DFT results

LaNiSi(110) surface (I41md, tetragonal), slab thickness = 7.3 Å / PBEsol / density of states within about 0.2 eV of the Fermi level 0.667 states/eV per atom
ordered PdGe0.5Si0.5(100) surface (P21, monoclinic), slab thickness = 9.9 Å / r2SCAN / density of states within about 0.2 eV of the Fermi level 0.329 states/eV per atom
C54 TiGe2 (Fddd), (001) surface, 8.8 Å film / r2SCAN / density of states within about 0.2 eV of the Fermi level 0.857 states/eV per atom
PdNiGe2(110) surface (Pmm2, orthorhombic), slab thickness = 4.8 Å / PBE (remark: doubtful) / density of states within about 0.2 eV of the Fermi level 0.321 states/eV per atom
Sc2ZnPb (P4/mmm), (110) surface, 4.9 Å film / PBEsol / density of states within about 0.2 eV of the Fermi level 0.894 states/eV per atom
L21 Ni2MnIn(110) surface, slab thickness = 8.6 Å / PBE / density of states within about 0.2 eV of the Fermi level 0.662 states/eV per atom / spin polarisation near the Fermi level -23.45 % / largest spin moment on one atom 3.721 μB
RuNiAl2(110) surface (P4/mmm, tetragonal), slab thickness = 8.5 Å / LDA / density of states within about 0.2 eV of the Fermi level 0.547 states/eV per atom
iron(III) oxide (Fe2O3) (R-3c, rhombohedral) / PBE / density of states within about 0.2 eV of the Fermi level 0.785 states/eV per atom / spin polarisation near the Fermi level -98.66 % / largest spin moment on one atom 0.864 μB [lab value: ordered moment = 4.9 μB (α, for Fe, 4.2 K)]
Pt2Si3(0001) surface (P63/mmc, hexagonal), slab thickness = 18.0 Å / PBE / density of states within about 0.2 eV of the Fermi level 0.315 states/eV per atom
Fe3NiB2(110) surface (Fmm2, orthorhombic), slab thickness = 3.6 Å / PBEsol / density of states within about 0.2 eV of the Fermi level 0.716 states/eV per atom / spin polarisation near the Fermi level -35.56 % / largest spin moment on one atom 2.456 μB
TiMo2S4(010) surface (C2/m, monoclinic), slab thickness = 4.7 Å / PBEsol / density of states within about 0.2 eV of the Fermi level 0.442 states/eV per atom
PbSi2Ge3(010) surface (Imm2, orthorhombic), slab thickness = 18.4 Å / AM05 / density of states within about 0.2 eV of the Fermi level 0.169 states/eV per atom
TiMoRe2(110) surface (Fm-3m, cubic), slab thickness = 11.0 Å / r2SCAN+SOC / density of states within about 0.2 eV of the Fermi level 0.792 states/eV per atom
RuWN2(11-20) surface (P3m1, trigonal), slab thickness = 4.2 Å / LDA / density of states within about 0.2 eV of the Fermi level 0.478 states/eV per atom
TiSi2, (001) film, about 11 Å thick, with Ni for the outermost Ti / PBEsol / density of states within about 0.2 eV of the Fermi level 0.441 states/eV per atom
SbVSe4 (P2/m, monoclinic), sheet, 1 monolayer / PBE+D3(BJ) / density of states within about 0.2 eV of the Fermi level 0.622 states/eV per atom
TaTi (Pm-3m), (110) surface, 11.6 Å film / PW91 / density of states within about 0.2 eV of the Fermi level 1.826 states/eV per atom
CoPd(11-20) surface (P-6m2, hexagonal), slab thickness = 7.9 Å / PBEsol / density of states within about 0.2 eV of the Fermi level 1.252 states/eV per atom / spin polarisation near the Fermi level -75.06 % / largest spin moment on one atom 2.000 μB
B2 YRh (Pm-3m), (110) surface, 9.6 Å film / rev-vdW-DF2 / density of states within about 0.2 eV of the Fermi level 0.617 states/eV per atom
dicalcium nitride (Ca2N) (R-3m, rhombohedral) / optB86b-vdW / density of states within about 0.2 eV of the Fermi level 0.301 states/eV per atom / mean Fermi velocity 4.606 10⁵ m/s
WMo (Cmmm), (100) surface, 7.9 Å film / PBEsol / density of states within about 0.2 eV of the Fermi level 1.280 states/eV per atom
TiWRu2(110) surface (P4/mmm, tetragonal), slab thickness = 10.4 Å / PBEsol / density of states within about 0.2 eV of the Fermi level 0.961 states/eV per atom
NiCuAl3 (P-3m1, trigonal) / LDA / density of states within about 0.2 eV of the Fermi level 0.187 states/eV per atom
BeGeAs2(11-20) surface (R3m, rhombohedral), slab thickness = 5.7 Å / revPBE (remark: doubtful) / density of states within about 0.2 eV of the Fermi level 0.268 states/eV per atom
WRuO4, (010) film, ~14 Å thick ({110} of the parent tetragonal lattice), outermost O replaced by S / PBEsol / density of states within about 0.2 eV of the Fermi level 0.494 states/eV per atom
Zr4CN3(010) surface (C2/m, monoclinic), slab thickness = 8.1 Å / r2SCAN / density of states within about 0.2 eV of the Fermi level 0.407 states/eV per atom
θ-CuGa2(001) surface, slab thickness = 5.8 Å / rSCAN / density of states within about 0.2 eV of the Fermi level 0.474 states/eV per atom
ZrNi, (001) film, with a thickness of about 8 Å / LDA / density of states within about 0.2 eV of the Fermi level 0.956 states/eV per atom
3R-calcium disilicide(10-11) surface, slab thickness = 16.1 Å / LDA / density of states within about 0.2 eV of the Fermi level 0.370 states/eV per atom
VMnB2 (Amm2, orthorhombic) / PBEsol / density of states within about 0.2 eV of the Fermi level 0.694 states/eV per atom / mean Fermi velocity 2.665 10⁵ m/s / spin polarisation near the Fermi level 34.66 % / largest spin moment on one atom 1.363 μB
α-dicobalt silicide(001) surface, slab thickness = 3.5 Å / PBEsol / density of states within about 0.2 eV of the Fermi level 1.106 states/eV per atom / spin polarisation near the Fermi level -64.90 % / largest spin moment on one atom 1.083 μB
CuCrF4(100) surface (Cmmm, orthorhombic), slab thickness = 10.1 Å / PBEsol / density of states within about 0.2 eV of the Fermi level 0.432 states/eV per atom / spin polarisation near the Fermi level 44.50 % / largest spin moment on one atom 3.410 μB